Simulation summary

| Formula | Case | Functional | Remark | Result |
|---|---|---|---|---|
| Σ3 (111)[1-10] symmetric tilt grain boundary in bcc Mo | loaded normal to the GB at 0 K, lateral dimensions fixed, 30-site bicrystal, minimum width 4.5 Å, GB spacing 14 Å, 450 eV cutoff, strain relative to the clean bicrystal length, tension positive | DFT (r2SCAN) | not fully relaxed | normal stress (at 22.5% strain) 25.2 GPa; normal stress (at 24% strain) 24.1 GPa |
| the Σ5 (210)[001] symmetric tilt grain boundary in fcc Cu | pulled along its normal at 0 K with the lateral lattice held, 30-site bicrystal 3.6 Å across at its narrowest with boundaries 12 Å apart, 450 eV cutoff, strain counted from the clean bicrystal's length, tension positive | RPBE | - | normal stress (at 0% strain) -0.2 GPa; normal stress (at 3% strain) 3.8 GPa; normal stress (at 6% strain) 7.1 GPa; normal stress (at 9% strain) 9.7 GPa; normal stress (at 12% strain) 11.7 GPa; normal stress (at 15% strain) 13.4 GPa |
| perfect crystal of fcc Ir | stretched perpendicular to the (111) plane at 0 K, zero lateral and shear strain, smallest unit cell, which cannot slip, positive values tensile | RPBE | - | normal stress (at 0% strain) 0.2 GPa; normal stress (at 3% strain) 17.1 GPa; normal stress (at 6% strain) 29.6 GPa; normal stress (at 9% strain) 38.3 GPa; normal stress (at 12% strain) 43.8 GPa; normal stress (at 15% strain) 46.6 GPa |
| B at an interstitial site in the Σ3(111)[1-10] symmetric tilt grain boundary of bcc W | GB coverage of one B atom per 0.17 nm², uniaxial strain along the GB normal at 0 K with no lateral strain, 30-site bicrystal supercell, shortest dimension 4.5 Å, 14 Å between GBs, zero strain at the solute-free bicrystal length, positive in tension | RPBE | - | normal stress (at 0% strain) -6.1 GPa; normal stress (at 3% strain) 7.4 GPa; normal stress (at 6% strain) 17.8 GPa; normal stress (at 9% strain) 25.3 GPa; normal stress (at 12% strain) 30.8 GPa; normal stress (at 15% strain) 35.0 GPa |
| Ga solute occupying a host-atom site in the Σ5 (210)/[001] symmetric tilt GB of fcc Al | GB coverage of one Ga atom per 0.18 nm², uniaxial strain along the GB normal at 0 K with no lateral strain, 32-site bicrystal supercell, shortest dimension 4.0 Å, 15 Å between GBs, zero strain at the solute-free bicrystal length, positive in tension | DFT (PBEsol) | - | normal stress (at 0% strain) 0.6 GPa; normal stress (at 3% strain) 3.4 GPa; normal stress (at 6% strain) 5.6 GPa; normal stress (at 9% strain) 7.4 GPa; normal stress (at 12% strain) 8.2 GPa; normal stress (at 15% strain) 8.8 GPa |